Crystal	Space group	Method	Result
FrLuF4	C2/c	r²SCAN	occupation n_5d per Lu atom 1.0; occupied Lu 5d band center relative to the valence band maximum -2.46 eV; occupation n_4f per Lu atom 14; occupied Lu 4f band center relative to the valence band maximum -0.45 eV; occupation n_2p per F atom 5.6; occupied F 2p band center relative to the valence band maximum -1.85 eV
Ba3ZnGa3	C2/m	r²SCAN	occupation n_4p per Ga atom 2.9; centre of gravity of the occupied Ga 4p states with respect to the Fermi energy -1.49 eV
Ca2Ir2Ga3Sn	Cm	r²SCAN	occupation n_5s per Sn atom 1.4; centre of gravity of the occupied Sn 5s states with respect to the Fermi energy -7.66 eV; occupation n_5p per Sn atom 2.9; centre of gravity of the occupied Sn 5p states with respect to the Fermi energy -3.20 eV
La5AlTe4	I4/m	r2SCAN+rVV10	occupation n_5d per La atom 2.1; centre of gravity of the occupied La 5d states with respect to the Fermi energy -2.59 eV; occupation n_4f per La atom 0.2; centre of gravity of the occupied La 4f states with respect to the Fermi energy -2.03 eV; occupation n_3p per Al atom 2.3; centre of gravity of the occupied Al 3p states with respect to the Fermi energy -0.84 eV
K2Tl2HgBr6	C2/m	r2SCAN+rVV10	occupation n_3p per K atom 6.0; occupied K 3p band center relative to the valence band maximum -12.42 eV; occupation n_6s per Tl atom 1.9; occupied Tl 6s band center relative to the valence band maximum -3.56 eV; occupation n_6p per Tl atom 0.8; occupation n_5d per Hg atom 10
AcBi2O4Br	P4/mmm	r²SCAN	occupation n_6s per Bi atom 1.7; occupied Bi 6s band center relative to the valence band maximum -8.26 eV; occupation n_6p per Bi atom 1.4; occupied Bi 6p band center relative to the valence band maximum -3.13 eV; occupation n_6d per Ac atom 1.0; occupied Ac 6d band center relative to the valence band maximum -2.51 eV
LaRh6Ge3As	P-6m2	r²SCAN	occupation n_4p per As atom 3.3; centre of gravity of the occupied As 4p states with respect to the Fermi energy -5.64 eV
CaLaNi4Ge4	P4/mmm	r²SCAN	occupation n_4s per Ge atom 1.5; centre of gravity of the occupied Ge 4s states with respect to the Fermi energy -9.05 eV; occupation n_4p per Ge atom 3.2; centre of gravity of the occupied Ge 4p states with respect to the Fermi energy -3.25 eV